1. NiAm6Si2S14 [P3]: hybrid DFT (HSE06) computed direct gap Eg^dir 1.19 eV
2. CdInPSe [R3m]: r2SCAN+rVV10 electric field gradient (EFG) Vzz at phosphorus nuclei -2.19 ×10²¹ V/m², ηQ(P) 0.00, electric field gradient (EFG) Vzz at selenium nuclei 8.43 ×10²¹ V/m², ηQ(Se) 0.00
3. SrNi2P2 [P4/nmm]: DFT (r2SCAN) real part of the dielectric function at 633 nm -4.3, ε2 at 633 nm 9.4
4. VS2 (vanadium disulfide) [R3m, #160]: r2SCAN+rVV10 linear pressure coefficient of Eg -100 meV/GPa, computed V(dE_g/dV) 3.46 eV, computed rate of change of the minimum vertical gap with the natural logarithm of volume -0.67 eV, d ln μ/d ln V of the magnetic moment μ 0.39, B 34.6 GPa
5. Ac2MgCoO6 [Fm-3m, #225]: r2SCAN+U mean Co spin magnetic moment including the spin polarization it induces 1 μ_B
6. TaPd9In2 [P4/mmm, #123]: DFT (r2SCAN) interband contribution to ε2 at 0.5 eV 29, interband contribution to ε2 at 0.75 eV 37, interband contribution to ε2 at 1 eV 28, interband contribution to ε2 at 1.25 eV 36, interband contribution to ε2 at 1.5 eV 46, interband contribution to ε2 at 2 eV 40
7. Cs3La2AcSe6 [C2/m, #12]: r2SCAN+rVV10 DOS effective mass md* of the conduction band 1.3 m_0, effective conduction band density of states (300 K) 3.8e+19 cm^-3, energy of the next conduction band above the lowest one 0.29 eV, effective mass (holes) 1.3 m_0, hole DOS mass mdh 2.7 m_0, effective density of states in the valence band at 300 K 1.1e+20 cm^-3
8. CaSeBr [C2/m]: r2SCAN+rVV10 average QTAIM atomic volume of Ca 13.5 Å^3, average QTAIM atomic volume of Se 33.3 Å^3, average QTAIM atomic volume of Br 34.5 Å^3
9. HfNiBi [Pmma, #51]: r2SCAN+rVV10 V/N 22 Å^3/atom
10. MgZr3Al [Cmcm, #63]: DFT (r2SCAN) reflectivity at 450 nm 53 %, reflectivity at 550 nm 58 %, reflectivity at 633 nm 57 %, reflectivity at 650 nm 57 %
11. Ac(BH4)3 [Fm-3c]: DFT (r2SCAN) electric field gradient (EFG) Vzz at actinium nuclei 0.00 ×10²¹ V/m², electric field gradient (EFG) Vzz at boron nuclei -0.106 ×10²¹ V/m², ηQ(B) 0.00, B quadrupolar coupling constant CQ (absolute value) 0.104 MHz, B NQR frequency ν_NQR (highest line) 0.052 MHz, electric field gradient (EFG) Vzz at hydrogen nuclei 1.76 ×10²¹ V/m²
12. Na3Mn2CrTe6 [C2/m, #12]: r2SCAN+rVV10 density of states at the Fermi energy 0.34 per eV per atom
13. Y2IrPd3Ge4 [P4mm, #99]: DFT (r2SCAN) ħω_p 4.45 eV, rms Fermi velocity ⟨v_F²⟩^(1/2) 5.49 ×10⁵ m/s, product of electrical resistivity ρ and carrier mean free path λ 14.2 ×10⁻¹⁶ Ω m², lowest plasma frequency ωp 2.64 eV, ωp,max 5.12 eV, ρλ along the most favorable axis 10.8 ×10⁻¹⁶ Ω m²
14. NbCo2Zn [P4/mmm]: DFT (r2SCAN) d ln μ/d ln V of the magnetic moment μ 1.55, B 166 GPa
15. Sc2ZrCo [P4/mmm]: DFT (r2SCAN) average interband ε₂ between 800 and 2500 nm 35
16. LaYTeO6 [P-31c]: DFT (r2SCAN) me* (∥ ab) 1.8 m_0, electron m* (∥ c) 1.3 m_0